Computed values

- the fcc Ir(111) / C54 TiSi2(001) junction, listed from the bottom up, matched at 3:1 surface cells, strained by up to 0.7%, close-packed rows parallel, with a the shortest axis and c the longest: LAK + Landauer transport (remark: the same calculation in r2SCAN missed its lab check on sharp joins of pure metals; an idealized interface) specific resistance 1.50 fΩ m², 1 − T̄ for electrons incident from the lower Ir (T̄ = mean transmission probability) 79.7 %, averaged electron reflection probability from the overlying TiSi2 side 32.9 %, areal Landauer conductance 0.3745 ×10¹⁵ S/m²
- (31-43) TB in hcp-Hf: PBEsol with spin–orbit coupling + Landauer transport (remark: the same calculation in r2SCAN missed its lab check; may depend on the cell's size) specific resistance 3.06 fΩ m², average probability of electron reflection 61.3 %, areal Landauer conductance 0.2004 ×10¹⁵ S/m²
- the bcc W(001) / 8.3 O atoms per nm² / bcc W(001) junction, listed from the bottom up, close-packed rows parallel: r2SCAN + Landauer transport (remark: this method missed its lab check on sharp joins of pure metals; an idealized interface; it has moments that may be an artifact; a lower structure may exist) specific resistance 1.32 fΩ m², average probability of electron reflection 54.0 %, areal Landauer conductance 0.4076 ×10¹⁵ S/m²
- Σ11 (7 7 10)/(1 1 14)[1-10] asymmetric tilt grain boundary in bcc Mo: LAK + Landauer transport (remark: the same calculation in r2SCAN missed its lab check) specific resistance 1.06 fΩ m², average probability that an electron coming from the (7 7 10) grain is reflected 54.7 %, average probability that an electron coming from the (1 1 14) grain is reflected 56.1 %, areal Landauer conductance 0.5246 ×10¹⁵ S/m²
- asymmetric 56-degree grain boundary with boundary planes (-7 -3 2) and (-3 -1 6) in theta-phase CuAl2: LAK + Landauer transport (remark: the same calculation in r2SCAN missed its lab check on pure metals' clean boundaries) specific resistance 0.919 fΩ m², average probability that an electron coming from the (-7 -3 2) grain is reflected 44.2 %, average probability that an electron coming from the (-3 -1 6) grain is reflected 49.4 %, areal Landauer conductance 0.5094 ×10¹⁵ S/m²
- the (201)[010] symmetric tilt grain boundary in C11b WSi2: PBEsol with spin–orbit coupling + Landauer transport (remark: the same calculation in r2SCAN missed its lab check on pure metals' clean boundaries; a lower structure may exist; sensitive to the cell, as the crystal has few channels) specific resistance 5.83 fΩ m², average probability of electron reflection 44.9 %, areal Landauer conductance 0.07699 ×10¹⁵ S/m²
- Ir/C/Ir sandwich with fcc (111) leads and an C coverage of 3.5 atoms/nm², layers listed bottom to top, parallel close-packed rows, the two electrodes aligned: PBEsol with spin–orbit coupling + Landauer transport (remark: the same calculation in r2SCAN missed its lab check on sharp joins of pure metals; an idealized interface) specific resistance 0.178 fΩ m², average probability of electron reflection 24.3 %, areal Landauer conductance 1.370 ×10¹⁵ S/m²
- Σ3 (55-1)/(117)[1-10] asymmetric tilt grain boundary in rock-salt TaC: PBEsol + Landauer transport (remark: the same calculation in r2SCAN missed its lab check on pure metals' clean boundaries; a lower structure may exist) specific resistance 1.70 fΩ m², average probability that an electron coming from the (55-1) grain is reflected 65.5 %, average probability that an electron coming from the (117) grain is reflected 62.0 %, areal Landauer conductance 0.3751 ×10¹⁵ S/m²